Calculated properties

formula; case; functional; remark; lowest principal component of the activation elastic dipole tensor, transition state minus the orientation average of the ground state (positive if the crystal expands) [eV]; middle principal value of the elastic dipole difference between the transition state and the orientational average of the ground state, positive for expansion [eV]; ΔP_max, largest principal elastic dipole of the transition state after subtracting the orientation-averaged ground-state dipole (positive for dilatation of the crystal) [eV]
magnesium oxide (MgO); V_Mg-mediated Ga_Mg diffusion, path: the lowest for long-range travel, charge -1; DFT-PBEsol; "a rival form or path lies close; not checked against measurements"; -2.3; 0.1; 13.9